Calculated properties

Compound, Symmetry, System, expt., Functional, Remark, Result
tetragonal zirconium trialuminide, -, "Hg_Al center (site 3 of 3), 8.33% Hg substitution", -, r2SCAN meta-GGA, -, unit cell dimension a 4.050 Å; unit cell dimension c 17.23 Å; average distance from the dopant site to its 12 nearest neighbors 2.946 Å; lattice volume change on a per-atom basis 2.665 %
cubic perovskite strontium titanate, -, "F_O center, site fraction 1/24", -, r2SCAN+D3(BJ)-ATM, doubtful, substitution energy -0.45 eV
silver (112̄0), R3̄m, 7.2 Å thin film, Ag (Fm-3m): mean surface energy 1.14 J/m² (crystal-vapour), WC, doubtful: it includes the strain energy of another functional's geometry, specific surface energy 1.12 J m-2
SnGeSi (010), Cm, H-terminated 6.3 Å slab, -, HSEsol, -, calculated minimum vertical band gap 2.136 eV